Simulation summary

bare amorphous HfO₂ plus 0.8 HF/nm², recoil ejection of HfF from the surface, single trajectory, 27.29 eV kick to the whole HfF group along the outward normal (5 Hf-O surface bonds, Hf 2.00 Å below the topmost atom), 1.19 nm² cell at 0 K, fragment taken as the kicked atoms with the ligands they carried, less any lost on the way | r2SCAN molecular dynamics (remark: a learned potential made the glass) | drag-back force on the escaping fragment at 10.3 fs 5.05 eV/Å | drag-back force on the escaping fragment at 20.8 fs 7.27 eV/Å | drag-back force on the escaping fragment at 31.3 fs 8.11 eV/Å | drag-back force on the escaping fragment at 44.8 fs 7.94 eV/Å | drag-back force on the escaping fragment at 58.3 fs 4.30 eV/Å | drag-back force on the escaping fragment at 73.3 fs 6.12 eV/Å
bixbyite yttria, Cl incorporated on the O sublattice, overall spin moment 0 μB when the defect charge is +1, 1 μB when it is 0 | DFT-r2SCAN (remark: the host also self-traps holes; such values missed their lab check) | 0 K emission peak width (FWHM) for capture of a VBM hole by the 0 charge state 0.54 eV
Si(100)-2×1 slab with one NH₂ on every dimer atom on one side of the row and one H on every dimer atom on the other, reaction N-H* + Ti(NMe2)4 → N-Ti(NMe2)3* + HNMe2 (first ligand exchange), simulation cell of area 1.18 nm² | r2SCAN+rVV10 (remark: this method missed its lab check on barriers) | E_act (adsorbed reactants → TS) 0.58 eV | transition-state energy relative to the separated reactants -0.14 eV | activation barrier for the reverse reaction, starting from the adsorbed products 0.52 eV | maximum rise in energy from any state to a later one on the full reaction and desorption profile 0.58 eV
α-cristobalite SiO2(101) with 4.9 single silanols per nm², band of the O-H stretch of weakly hydrogen-bonded OH bonded to Si (the lower in wavenumber of 2 such; 2 modes per cell) at the reacting site before the step O-H* + Mo(NtBu)2(NMe2)2 → O-Mo(NtBu)2(NMe2)* + HNMe2, 1.6 nm² cell | rev-vdW-DF2 (remark: not checked against measurements) | per-cell infrared absorption intensity for light polarized normal to the surface 33 km/mol
Zr on one N site 4.8 Å below the N-terminated ε-TaN(101̄1) surface, off-site relaxation of Zr | RPBE on rescaled rev-vdW-DF2 geometries (remark: the same calculation in rev-vdW-DF2 missed its lab check on pure metals; metastable, as a structure with a displaced host atom lies over 1 eV lower) | E_f(Zr_N) with μ_Zr from bulk Zr and μ_N = E(NH₃, g) − 3/2 E(H₂) 9.94 eV
a-InGaZnO₄ at a low density of 5.24 g/cm³, Ga atom (bonded to 4 O; 3.99 Å from the defect) at an O vacancy with one H 2.8 Å away (charge -1; as H on metal; the missing O was bonded to 2 Ga and 2 Zn; the metals nearest to the vacant site are Ga at 1.5 Å, Ga at 1.6 Å, Zn at 2.5 Å, Zn at 2.8 Å and Ga at 3.6 Å) | LAK on r2SCAN geometries (remark: such values missed their lab check; a learned potential made the glass; metals trap two of the electrons, and in HSE06 such forms are almost never as stable as charge +1) | gallium-71 quadrupolar coupling C_Q 20.3 MHz
single S adatom on clean AlN(101̄0) | transition-state theory on r2SCAN+rVV10 (remark: this method missed its lab check on barriers) | Γ_hop per path in the second easiest direction at 25 °C 3.5e-12 s⁻¹ | Γ_hop per path in the second easiest direction at 100 °C 3.6e-07 s⁻¹ | Γ_hop per path in the second easiest direction at 250 °C 0.18 s⁻¹ | Γ_hop per path in the second easiest direction at 400 °C 270 s⁻¹
interstitial O near the interface of amorphous ZrO2 on amorphous Al2O3, 2.7 Å into the amorphous ZrO2 from interface 1, bonded to 1 Al + 1 O at charge +2, bonded to 3 Al at charge -2 | DFT-HSE06 (remark: one site in one model; its depth differs with its charge; this method missed its lab check) | isotropic HFCC (17O) of the atom with the largest spin population, charge state -1 -58.1 MHz
the aqueous cleavage of the Si-F bond of Si(OH)3-F by water, 1 further explicit water, in pure water, associative path | LC-ωPBE-D3(BJ)/SMD//B3LYP-D4 (remark: this method missed its lab check; in ωB97M-V/SMD it lies below a neighboring minimum, so is no barrier from that side) | free energy of the Si–O bond-forming transition state TS1 relative to the isolated reactants at 25 °C 37.8 kJ/mol
CH₂CH₂I on acac-precovered Rh(111) (1.9 acac/nm²), 1.57 nm² cell, acac: acetylacetonate | r2SCAN+rVV10//rev-vdW-DF2 (remark: the same calculation in rev-vdW-DF2 missed its lab check on clean surfaces; an adsorbed state may be short-lived; the slab's lower magnetic state isn't used) | ΔEf (vs. CH₄(g), HI(g), H₂(g)) 0.71 eV
MoS2, recoiling Mo atom, 2H polytype, bonded to 6 S, 150-atom cell at 0 K, at r2SCAN+rVV10's lattice, kicked along [0.69 0.31 -1 -0.51], 31° from pointing at a bonded neighbour, on a line that passes 1.2 Å from the S atom 2.1 Å ahead, one trajectory after a recoil of 22.6 eV | r2SCAN molecular dynamics | distance between the recoiling atom and its original site 67.83 fs into the recoil 2.70 Å | distance between the recoiling atom and its original site 101.31 fs into the recoil 3.55 Å | distance between the recoiling atom and its original site 152.15 fs into the recoil 4.15 Å | distance between the recoiling atom and its original site 228.12 fs into the recoil 3.60 Å | distance between the recoiling atom and its original site 339.46 fs into the recoil 2.66 Å | distance between the recoiling atom and its original site 509.32 fs into the recoil 2.57 Å
V_O near the orthorhombic Hf₀.₅Zr₀.₅O₂(100)/amorphous Al₂O₃ interface, 2.1 Å into the orthorhombic Hf0.5Zr0.5O2 from interface 1, total charge +1, reaction: H in the O vacancy → the vacancy + H on a nearby anion | r2SCAN + harmonic transition-state theory (remark: one path at one site in one model; only H's modes are counted; no tunnelling; not checked against measurements) | ratio of forward rate constants for H and D, kf(H)/kf(D), at 125 °C 0.7 | ratio of forward rate constants for H and D, kf(H)/kf(D), at 400 °C 1.0
the reaction Ir(acac)(CO)2* → Ir(CO)2* + acac* on Ir(211) precovered with 7.7 CO per nm², 1.82 nm² cell, acac: acetylacetonate | rev-vdW-DF2 | r(Ir···O) of the scissile bond in the transition structure 2.87 Å | imaginary frequency of the transition state (magnitude, rigid slab) 74 cm^-1 | Q_ads^TS (Bader, net) -0.16 e | zero-point energy correction to the forward activation energy -0.04 eV
cation-codoped polar orthorhombic Hf₀.₅Zr₀.₅O₂ containing Sc (12.5% of cation sites) and Mo (6.25% of cation sites), stress-free, one Hf₁₃Zr₁₃Sc₄Mo₂O₆₄ SQS, monodomain, 1 = long axis, 3 = polarization direction with fluorite as the nonpolar reference | DFT-r2SCAN (remark: not checked against measurements) | piezoelectric modulus d33 -2.6 pm/V | piezoelectric modulus d31 -8.7 pm/V | piezoelectric modulus d32 -2.4 pm/V | piezoelectric modulus d15 -7.6 pm/V | piezoelectric modulus d24 7.0 pm/V | effective piezoelectric coefficient d33,f of a clamped film along c -5.01 pm/V
unsupported (100) nanosheet comprising 6 cationic layers of antipolar Pbca-Hf₀.₅Zr₀.₅O₂, bare slab biaxially strained by -1.5%, Hf and Zr on alternating cation planes, indices based on a 10.0 × 5.2 × 5.1 Å unit cell | HSE06 on r2SCAN+rVV10 geometries (remark: not checked against measurements; it may have no barrier to the lower form; only metastable) | surface energy per unit area (mean of both faces, relative to the equally strained crystal) 1.90 J/m² | energy with respect to strain-free monoclinic bulk (P21/c) 583.9 meV per cation | magnitude of the vacuum potential step across the slab 0.40 eV
gas-phase reaction NbF₃I₂ + HI → NbF₂I₃ + HF | transition-state theory with Eckart tunneling on PW6B95-D3(BJ)//ωB97X-D3(BJ) (remark: the same calculation in ωB97M-V missed its lab check on rates) | log10 k_HPL at 100 °C (k in cm³/molecule/s) -18.8 | log10 k_HPL at 200 °C (k in cm³/molecule/s) -17.8 | log10 k_HPL at 300 °C (k in cm³/molecule/s) -17.1 | log10 k_HPL at 400 °C (k in cm³/molecule/s) -16.6